Computed values

According to BEEF-vdW, BaRhZn₂ in R3̄m has a formation enthalpy of -0.4 eV atom⁻¹. At the DFT (PBEsol) level, B₄Nb in P6₃/mmc shows a formation enthalpy of -0.2 eV atom⁻¹. According to BEEF-vdW, Ru₆Si₄Zr in P6̄m2 has a formation enthalpy of -0.6 eV atom⁻¹. At the optB88-vdW level, GaS₂Sb in P2/c (remark: doubtful: it includes the strain energy of another functional's geometry) shows a formation enthalpy of -0.5 eV atom⁻¹. According to MS-PBEl, NbSbTi₂ in P4/mmm (remark: doubtful: it includes the strain energy of another functional's geometry) has a formation enthalpy of -0.4 eV atom⁻¹. At the r2SCAN meta-GGA level, TaMo2Pt in P42/mmc shows a formation enthalpy of -0.2 eV atom⁻¹. According to PET-OMat-S (machine-learned potential), MoNb₆Zn in I4/mmm has a formation enthalpy of 0.0 eV atom⁻¹. According to HSE06 hybrid DFT, Al₂AsB₂P₃ in P3m1 has a formation enthalpy of -0.2 eV atom⁻¹.